DFT results

Compound, Symmetry, System, Functional, Remark, Result, observed
Al2PAs, No. 156, "neutral antisite As on the P sublattice, in-plane strain: +1.2% biaxial, plane: (0001), cell size: 36 atoms, μi = μi(pure element)", PBE, -, defect formation energy 0.22 eV, -
KSbSe2, No. 13, "Te-for-Se substitution (site 2 of 2), substitution level 1/16", LDA, doubtful: it includes the strain energy of another functional's geometry, substitution energy 0.46 eV, -
hcp rhenium, -, -, PBEsol, -, lattice constant a 2.748 Å; lattice constant c 4.450 Å, "a = 2.762, c = 4.457 Å (hcp)"
La5Bi3, P63/mcm, "neutral B interstitial, 32-atom cell", PBEsol, -, density of states within about 0.4 eV of the Fermi level 0.931 states/eV per atom, -